DFT results

Compound, System, Functional, Remark, Energy referenced to the polar Pca21 film [meV per formula unit]
monoclinic P21/c ZrO₂ with 12.5% cation-site Sc doping and 3.12% of O sites vacant for charge compensation, "lattice-matched to the polar phase's (001) plane under +2% biaxial strain, own minimum-energy orientation, cation disorder from a single Zr₂₈Sc₄O₆₂ SQS", LDA, not checked against measurements; the polar phase is strongly distorted, -60.1